Simulation summary

Ir1 Si1 Zr1 in Pnma, no. 62, r²SCAN geometry, b < a < c setting; DFT (PBEsol); average Fermi velocity: 3.02 ×10⁵ m/s
amorphous In-Ga-Zn-O (In:Ga:Zn = 4:1:1), O atom (neighbours Ga at 1.85 Å (which has 5 O), In at 2.07 Å (6 O), In at 2.17 Å (6 O)), pristine, quenched model 4, 1 eV broadening, energies calibrated against the measured ZnO peak; r2SCAN with half a core hole (remark: not checked against measurements; a learned potential made the glass); O K-edge absorption intensity at the top of peak 1 of 3 (as a cross section): 1.02 Mb; peak absorption cross section at the oxygen K edge (2nd peak out of 3): 0.91 Mb; O K-edge NEXAFS cross section at the 3rd of 3 maxima: 0.39 Mb